a-In-Zn-O (cation ratio In:Zn = 1:2), O atom (bonded to 2 In and 2 Zn; 3.01 Å from the defect) at an O vacancy (charge +2; the missing O was bonded to 3 In and 2 Zn; nearest metals Zn at 2.2 Å, In at 2.4 Å, In at 2.4 Å, Zn at 2.4 Å and In at 2.6 Å); DFT (r2SCAN) (remark: not checked against measurements; a learned potential made the glass; without the cell's charged background, about 0.2 eV higher per unit of positive charge; with the core hole its sign may differ); initial-state chemical shift of the O 1s binding energy from its mean in the defect-free film: -0.08 eV; initial-state O 1s core-level binding energy shift relative to the same atom in the defect-free structure: 0.13 eV
gas-phase dissociative ionization e⁻ + AlCl2(SMe) → AlCl(SMe) + Cl⁺ + 2 e⁻; ωB97M-V//ωB97X-D3(BJ) (remark: not checked against measurements); Eth (thermochemical, 0 K): 18.06 eV
reaction cyclo[CH(Si)CHCHCHCH]* → (Cp)* + Si* on Si-terminated PtSi(011) (axes b < a < c); optB88-vdW//rev-vdW-DF2 (remark: not checked against measurements); ΔE_rxn (species adsorbed separately): 0.31 eV
outward diffusion of O at the Ru(0001) surface, the most weakly bound atom of an adsorbed layer of 5.2 O atoms/nm² (3 per cell), with the others left on the surface, from its most stable site up to 2.15 Å deep to that on the surface; r²SCAN+rVV10 + harmonic transition-state theory on rescaled rev-vdW-DF2 geometries and vibrations (remark: not checked against measurements); decimal logarithm of the rate constant k in reciprocal seconds at 200 °C: 4.8; decimal logarithm of the rate constant k in reciprocal seconds at 300 °C: 6.3; decimal logarithm of the rate constant k in reciprocal seconds at 400 °C: 7.3
monoclinic HfO₂, complex of H at an interstitial site and Mg on the Hf site, charge -1, C1 symmetry, local vibrational mode: the 2nd highest of 3, a bend or wag of H across its bond to O; PBEsol at r²SCAN's lattice; wave number within the harmonic approximation: 1213 cm⁻¹
CHNC(CH₃)NCH/CoAl(110) with mixed Al/Co termination; rev-vdW-DF2; nearest surface Co distance from adsorbate C: 1.92 angstrom; nearest surface Al distance from adsorbate C: 2.54 angstrom; nearest surface Co distance from adsorbate N: 1.89 angstrom; nearest surface Al distance from adsorbate N: 1.90 angstrom; maximum C–N bond distance in the adsorbate: 1.40 angstrom; adsorbate C–C bond length: 1.49 angstrom
otherwise hydrogen-terminated Si(110) surface, reaction Br* + H* → HBr(g) (recombinative desorption) at two bonded surface atoms (Ge-Br and Ge-H), in-plane supercell area 1.25 nm²; HSE06-D3(BJ)//r²SCAN+rVV10 with a CCSD(T) cluster correction (remark: r2SCAN+rVV10 missed its lab check on barriers); ΔE‡: 2.19 eV; reverse activation energy from the adsorbed products: 0.11 eV; overall reaction barrier, maximum energy rise from any state to a subsequent state, including product desorption: 2.42 eV
interstitial H in loosely packed, low-density amorphous InGaZnO₄ (5.24 g/cm³), sample mean; HSE06 (relaxed in HSE06) + transition-state theory with r²SCAN prefactors (remark: a learned potential made the glass; the activation energy is too high, to judge by measurements); log₁₀(D / cm² s⁻¹) in charge state +1 at 100 °C: -18.5; log₁₀(D / cm² s⁻¹) in charge state +1 at 200 °C: -15.0; log₁₀(D / cm² s⁻¹) in charge state +1 at 300 °C: -12.7; log₁₀(D / cm² s⁻¹) in charge state +1 at 400 °C: -11.1
Lu-substituted wurtzite GaN (8.33% cation-site substitution), (0001) film with εxx = εyy = 0% in the film plane, one Ga₄₄Lu₄N₄₈ SQS supercell, all dipoles reversed together via the layered hexagonal structure; DFT (LDA) (remark: the same calculation in r2SCAN+rVV10 missed its lab check; real films switch at far lower fields); homogeneous-switching coercive field from the path's steepest slope, forward: 41.7 MV/cm; Ec (intrinsic, max. path slope, backward): 41.7 MV/cm
amorphous SiO₂ with 4.1 OH/nm², HfCl4 adsorbed on a full inhibitor layer of 1,2,4-triazole (bound by triazole + OH* → C2H2N3* + H2O; 3.4 per nm²), in-plane cell area 1.45 nm²; transition-state theory on optB88-vdW//r²SCAN+rVV10 (remark: not checked against measurements; one patch of a glass that a learned potential made; the slab has a lower form; with estimated vibrations); molecular desorption activation energy from the local Arrhenius slope at 250 °C: 1.55 eV; log10 of the rate constant for non-dissociative desorption in s⁻¹ at 150 °C: -0.5; log10 of the rate constant for non-dissociative desorption in s⁻¹ at 250 °C: 3.0; log10 of the rate constant for non-dissociative desorption in s⁻¹ at 350 °C: 5.4
the transition state for diffusion of H into the Cu(110) surface, 1.8 H atoms/nm², between its most stable site up to 2.15 Å deep and that 2.15 to 4.3 Å deep; rev-vdW-DF2; H height above the topmost atoms of the clean surface: -4.46 angstrom; H–Cu nearest-neighbour distance: 1.61 angstrom; H Bader charge: -0.22 e
Ta on Si's site in a stack of amorphous SiO₂ between TaN(001) electrodes with 4.0 more O per nm², 2.2 Å from the electrode surface plane at interface 1, coordinated by 4 O, 8.0×10¹³ cm⁻²; hybrid DFT (HSE06) (remark: one site in one model; the defect moves or rebonds away from this site; includes another atom's leaving its site; another form of the defect shifts it differently; only its sign was checked against measurements); electron barrier shift (positive for an increase in effective work function): -0.07 eV
p(2×2) asymmetric-dimer structure of clean Si(100), reaction GeCl4 → GeCl3* + Cl*, 1.18 nm² supercell, gas pressure 10 Pa; transition-state theory on optB88-vdW//r²SCAN+rVV10 (remark: r2SCAN+rVV10 missed its lab check on sticking probabilities; a lower path may exist; a lower, reacted state exists); Arrhenius activation energy Ea with the adsorbed state as initial state, T = 250 °C: 0.10 eV; log10(k/s⁻¹) from the adsorbed state at 250 °C: 11.3; log10 of the reverse rate constant in s⁻¹ at 250 °C: -14.2; log10 of the reactive sticking coefficient at 250 °C: -0.2
interstitial O near the interface of amorphous SiO2 on amorphous InGaZnO4, 3.2 Å into the amorphous InGaZnO4 from interface 2, bonded to 2 In + 1 O at charge +1, bonded to 3 In + 1 Zn at charge -2; hybrid DFT (HSE06) (remark: one site in one model; this method missed its lab check); isotropic 17O hyperfine parameter at the most spin-polarized atom in charge state +1: -54.1 MHz
amorphous In-Ga-Zn-O (In:Ga:Zn = 5:1:6), In atom (bonded to 5 O at 2.08 to 2.18 Å), pristine structure from quench run 2; DFT (r2SCAN) (remark: such values missed their lab check, which had only other elements; a learned potential made the glass); nuclear quadrupole interaction constant C_Q(¹¹⁵In): 173 MHz; asymmetry ηQ of the quadrupole coupling tensor: 0.08
Li2RhAl (space group F-43m), r2SCAN structure; DFT (r2SCAN); G/A (ballistic) across (001): 0.806 ×10¹⁵ S/m²; G/A (ballistic) across (110): 0.760 ×10¹⁵ S/m²; G/A (ballistic) across (111): 0.767 ×10¹⁵ S/m²
amorphous In-Ga-Zn-O (In:Ga:Zn = 1:1:4), O atom (bonded to 4 Zn; 3.55 Å from the defect) at an O vacancy holding one H (charge -1; as H on metal; the missing O was bonded to 1 Ga and 2 Zn; nearest metals Zn at 1.6 Å, Zn at 1.7 Å, Zn at 2.1 Å, Zn at 2.2 Å and Zn at 3.3 Å); DFT (r2SCAN) (remark: such values missed their lab check; a learned potential made the glass; it may ionize in a larger cell; metals trap two of the electrons, and in HSE06 such forms are almost never as stable as charge +1; includes a lasting rearrangement of the glass); nuclear quadrupole coupling constant C_Q of ¹⁷O: 2.58 MHz; asymmetry ηQ of the quadrupole coupling tensor: 0.89
sinoite (Si₂N₂O), complex of an O-on-N antisite defect and an O-on-N antisite defect, charge -2, atom: Si with 2 O at 1.63 to 1.67 Å, 1 N at 1.74 Å and 1 Si at 2.25 Å, 1.4 Å from the defect; PBEsol ΔSCF on r²SCAN geometries (remark: such values missed their lab check; the frozen core may make Si's shifts 10 to 20% too large); Si 2p XPS chemical shift relative to the defect-free host: -2.50 eV
TiN(001)/a-ZrO₂/TiN(001) stack with 5.2 extra O atoms per nm², Zr atom (bonded to 7 O at 2.06 to 2.34 Å and 1 N at 2.64 Å; 2.5 Å into the amorphous ZrO2 from the electrode's outer plane) in a stack; LAK ΔSCF on r²SCAN geometries (remark: atoms' shifts narrowly missed their lab check; one small model of the interface; the shift's zero is unsure by a few tenths of an eV); Zr 3d core-level shift with respect to the mean binding energy in a-ZrO₂ 3–5.5 Å from the metal: -0.12 eV
cubic Y2O3 (space group Ia-3), vacancy of Y, charge 0, spin 1/2, on the Y site with 6 O at a mean 2.28 Å, about C2 symmetry, nucleus: O with 1 O at 1.32 Å and 2 Y at 2.57 to 2.61 Å, with the most spin, mean of 2 alike; hybrid DFT (HSE06) (remark: the sign means little, as η is near 1); nuclear quadrupole coupling constant of ¹⁷O: 15.0 MHz; asymmetry of the EFG tensor: 0.94
vacancy-compensated Ca-doped HfO₂ (monoclinic, P21/c) with 6.25% Ca on cation sites and 3.12% vacancies on O sites, stress-free, Hf₃₀Ca₂O₆₂ SQS supercell, one configuration; r²SCAN+rVV10; angle between the a and c axes of the monoclinic cell (β): 99.1 °; crystal volume per cation-sublattice site: 34.66 Å^3
aqueous cleavage of the Si-O bond of Si(OH)-O at a corner of the cube Si8O12, whose other corners bear H (a cluster model of SiO2) by HF with H3O⁺, 3 additional explicit water molecules, 1 M preassociated etchant, associative pathway; LC-ωPBE-D3(BJ)/SMD//B3LYP-D4 (remark: this method missed its lab check; in ωB97M-V/SMD it lies below a neighboring minimum, so is no barrier from that side); relative free energy of the second transition structure (H transfer) at 25 °C, with the sum of the isolated reactants set to zero: 40.9 kJ/mol
bond scission of adsorbed SiHBr₃ that gives SiBr₃* and H* on molybdenum (110); r²SCAN+rVV10//rev-vdW-DF2 (remark: the same calculation in rev-vdW-DF2 missed its lab check; it probably has a faster way to split; the saddle is mainly another motion than the bond's breaking; further bonds break past the saddle); ETS − EIS, with the adsorbed reactant as initial state: 0.22 eV; ETS − E(gas-phase reactant): -0.86 eV
gas-phase reaction BiI3 → BiI2 + I; PBE0-D3(BJ) (remark: not checked against measurements); bond dissociation enthalpy (BDE) at 298 K: 187.4 kJ/mol; ΔS of reaction at T = 298 K and p = 1 bar: 138 J/(mol K)
a free-standing (010) film of 6 cation layers cut from polar orthorhombic (Pca21) Hf0.5Zr0.5O2, polar axis c, Hf and Zr in alternate planes, with 1 NH3 taken up on each face per 27 Å² cell; r²SCAN+rVV10 (remark: not checked against measurements; sensitive to the arrangement of H); absolute vacuum-level difference between the two surfaces: 0.00 eV; ionisation potential shift relative to the clean slab (measured from the bulk valence band maximum, averaged over the two faces): -2.06 eV
Ru at the Mo(110)/α-quartz SiO₂(0001) coincidence interface with O-terminated SiO₂, most stable interstitial site, one solute atom per 1.19 nm², matched at 17:6 surface cells, rotated by 4.7°, SiO₂ strained by -0.9% and -4.3%; DFT (r2SCAN) (remark: not checked against measurements; an idealized interface, with no sites tried inside the SiO2; the partner has distorted); E_seg relative to a substitutional site in bulk Mo (negative if bound): -0.80 eV
otherwise H-covered 3C-SiC(001)-2×1, band of the C-H stretch of CH bonded to C and Si (2 modes per cell) at the reacting site after the step C2H2(g) → C2H2* (at the two atoms of one dimer (bare Si and bare Si)), 1.5 nm² per periodic cell; r²SCAN+rVV10 (remark: the product may have lower forms); mean internuclear distance r of the bonds taking part in the stretch: 1.092 angstrom; longitudinal Cartesian force constant between the bonded atoms: 30.9 eV/Å²
amorphous In-Ga-Zn oxide (In:Ga:Zn = 2:2:1), O atom (bonded to 2 In and 1 Ga; 3.82 Å from the defect) at interstitial H (charge -1; as a hydroxyl; nearest metals Ga at 2.3 Å, Ga at 2.8 Å, In at 2.9 Å, Zn at 2.9 Å and In at 3.3 Å); DFT (r2SCAN) (remark: such values missed their lab check; a learned potential made the glass; metals trap two of the electrons, and in HSE06 such forms are almost never as stable as charge +1; includes a lasting rearrangement of the glass); nuclear quadrupole coupling constant C_Q of ¹⁷O: 5.42 MHz; asymmetry ηQ of the quadrupole coupling tensor: 0.58
gas-phase dissociation AlMe(OSiH3) → AlMe + SiH3O; B2GP-PLYP-D3(BJ)//ωB97X-D3(BJ) (remark: not checked against measurements); ΔE_diss(0 K): 4.37 eV
free-standing (0001) film of 4 cation layers cut from layered hexagonal (P63/mmc) GaN, indices based on a 3.3 × 3.3 × 4.7 Å unit cell, bare surfaces; HSE06 on r²SCAN+rVV10 geometries (remark: not checked against measurements; the k-mesh can miss a band edge); depth of the bulk conduction band minimum below the higher of the two surface vacuum levels: 2.65 eV; bulk-based EA of the surface with the lower E_vac: 2.62 eV
CoSi₂ (space group Fm3̄m, no. 225), Ag on the Si site; r²SCAN + defect scattering theory (remark: not checked against measurements); residual resistivity increase per at.% of defects, dilute limit: 19.2 μΩ cm per at.%
bond scission of adsorbed CCHCO that gives CCHC* and O* on iridium (211); harmonic transition-state theory on r²SCAN+rVV10//rev-vdW-DF2 (remark: the same calculation in rev-vdW-DF2 missed its lab check on barriers); log10 of the forward rate constant in s⁻¹ at 200 °C: -4.6; log10 of the forward rate constant in s⁻¹ at 300 °C: -1.7; log10 of the forward rate constant in s⁻¹ at 400 °C: 0.4; log10 kb (s⁻¹ per site, unit coverages) at 300 °C: -3.4